Simulation summary

According to PW6B95-D3(BJ)//ωB97X-D3(BJ), the product complex of the gas-phase silylation InCl3 + SiH4 → In(SiH3)Cl2 + HCl (singlet) (remark: not checked against measurements) has an enthalpy at 298 K relative to the separated reactants of 25.7 kJ/mol. According to PBE0-D3(BJ)/SMD//B3LYP-D4, the aqueous cleavage of the Si-O bond of SiF3-OSi(CH3)3 (a cluster model of a silylated oxide or low-k film) by water (3 additional explicit water molecules, pure water, associative mechanism) (remark: this method missed its lab check) has a Gibbs energy of the reactant complex relative to the separated reactants (25 °C) of 25.8 kJ/mol, a Gibbs energy of the first transition state relative to the separated reactants (2 Si-O bonds form, 25 °C) of 76.2 kJ/mol, a Gibbs energy of the first intermediate relative to the separated reactants (adduct, 25 °C) of 37.9 kJ/mol, a Gibbs energy of the second transition state relative to the separated reactants (Si-O breaks and H transfer, 25 °C) of 49.9 kJ/mol, a Gibbs energy of the second intermediate relative to the separated reactants (adduct, 25 °C) of 26.5 kJ/mol and a Gibbs energy of the third transition state relative to the separated reactants (H transfer, 25 °C) of 28.8 kJ/mol. At the r2SCAN on r2SCAN+rVV10 geometries level, an O atom (in C2H3O2; bonded to C, and to Ga of the surface; one of 2 alike) of reacted acetic acid (split into C2H3O2 (on Ga) and H (on O)) on pristine (010) facet of β-phase Ga2O3 (0.73 nm⁻² coverage) (remark: the surface is metastable, as it has a lower form; other products may be lower) shows a Bader charge of O (ground state) of -1.24 e, a Bader charge of O (with the core hole, counting its charge) of -0.72 e, an adsorbate's gain of Bader electrons with the core hole (which overstates the charge transfer) of 0.21 and a range of the initial-state O 1s shifts over the like atoms (highest less lowest) of 0.32 eV. At the scalar-relativistic MP2 level, a free pair of neutral scandium and tantalum atoms (zero of energy at infinitely separated atoms, lowest electronic state obtained) (remark: not checked against measurements; lacks spin-orbit coupling, which matters here) shows an interaction energy (1 Å apart) of 130.8 eV, an interaction energy (1.1 Å apart) of 81.22 eV, an interaction energy (1.2 Å apart) of 50.64 eV, an interaction energy (1.3 Å apart) of 30.48 eV, an interaction energy (1.8 Å apart) of -0.155 eV and an interaction energy (2.2 Å apart) of -1.218 eV.